Computed values

## uncoated AlN(10-10) substrate, ordered monolayer of the amine C18H39N (R-NH2 → RNH2*, R = octadecyl), molecular coverage 3.24 nm⁻², 1 per periodic cell
rev-vdW-DF2 results
remark: this kind of calculation missed its lab check; such changes were mostly too negative; protons moved, so the layer isn't quite the equation's product
change in work function on coating (the step in the vacuum level, with no band bending): -0.41 eV

## pristine (111) facet of Rh, ordered monolayer of the thiol C6H6S (R-SH → RS* + ½ H2, R = phenyl), molecular coverage 4.02 nm⁻², 2 per periodic cell
BEEF-vdW on rev-vdW-DF2 geometries results
remark: this kind of calculation missed its lab check; such changes were mostly too negative; a ring has leant over, and binds through its carbons
change in work function on coating: -1.70 eV

## bare (001) surface of the monoclinic polymorph of WO3, ordered monolayer of the thiol C6HF5S (R-SH → RS* + H*, R = pentafluorophenyl, H* on a surface anion), molecular coverage 1.84 nm⁻², 1 per periodic cell
rev-vdW-DF2 results
remark: this kind of calculation missed its lab check; such changes were mostly too negative; protons moved, so the layer isn't quite the equation's product
change in work function on coating (the step in the vacuum level, with no band bending): -0.43 eV

## fully OH-capped 4H-SiC(0001) surface, one OH per topmost Si, ordered monolayer of the silanetriol C11H27NO3Si (O-H* + R-Si(OH)3 → O-Si(OH)2R* + H2O, R = 11-aminoundecyl), molecular coverage 4.07 nm⁻², 1 per periodic cell
optB88-vdW on rev-vdW-DF2 geometries results
remark: this kind of calculation missed its lab check; on the hexagonally stacked one of this polytype's two terraces; such changes were mostly too negative; the silanes aren't cross-linked; the uncoated slab has two close forms, which differ in work function
change in work function on coating (the step in the vacuum level, with no band bending): -0.26 eV

## uncoated GaN(10-10) substrate, ordered monolayer of the alcohol C10H5F17O (R-OH → RO* + H*, R = 1H,1H,2H,2H-perfluorodecyl, H* on a surface anion), molecular coverage 3.04 nm⁻², 1 per periodic cell
rev-vdW-DF2 results
remark: this kind of calculation missed its lab check; such changes were mostly too negative
change in work function on coating (the step in the vacuum level, with no band bending): 0.84 eV

## pristine (100) facet of Cu, ordered monolayer of the alcohol C8H18O (R-OH → RO* + ½ H2, R = octyl), molecular coverage 3.94 nm⁻², 1 per periodic cell
optB88-vdW on rev-vdW-DF2 geometries results
remark: this kind of calculation missed its lab check; such changes were mostly too negative; noisy by about 0.05 eV
change in work function on coating: -1.47 eV

## pristine (111) facet of Ir, ordered monolayer of the alcohol C12H26O (R-OH → RO* + ½ H2, R = dodecyl), molecular coverage 4.49 nm⁻², 2 per periodic cell
BEEF-vdW on rev-vdW-DF2 geometries results
remark: this kind of calculation missed its lab check; such changes were mostly too negative
change in work function on coating: -1.32 eV

## uncoated RuAl(110) substrate, ordered monolayer of the phosphonic acid C18H39O3P (R-PO(OH)2 → RPO3H* + ½ H2, R = octadecyl), molecular coverage 3.19 nm⁻², 2 per periodic cell
rev-vdW-DF2 results
remark: this kind of calculation missed its lab check; r2SCAN+rVV10's magnetism here may be an artefact; such changes were mostly too negative
change in work function on coating: -1.54 eV